Computed values

[DFT (LDA)] VHfMoC3 (P-3m1, no. 164): density of states within about 0.4 eV of the Fermi level = 0.441 states/eV per atom
[DFT-r2SCAN] NbMo2Al9 (Fmmm, no. 69): density of states within about 0.4 eV of the Fermi level = 0.388 states/eV per atom, highest zone-centre vibration of the computed cell = 408.3 cm⁻¹
[r2SCAN+rVV10] Al3Te2Se (C2/m, no. 12): density of states within about 0.4 eV of the Fermi level = 0.381 states/eV per atom
[HISS] ZrTiB4 (P6/mmm), 1 + 1 superlattice: density of states within about 0.4 eV of the Fermi level = 0.098 states/eV per atom
[DFT-HSE06] MoVC (I-42d, no. 122): density of states within about 0.4 eV of the Fermi level = 0.510 states/eV per atom
[DFT-PBEsol] Ni2SnSb (P-6m2): density of states within about 0.4 eV of the Fermi level = 0.466 states/eV per atom
[LDA+U] SmAg2In (I4/mmm, no. 139): density of states within about 0.4 eV of the Fermi level = 1.070 states/eV per atom, largest spin moment on one atom = 5.267 μB
[DFT (LDA)] HfGe3S2Se6 (Pm, no. 6): density of states within about 0.4 eV of the Fermi level = 0.311 states/eV per atom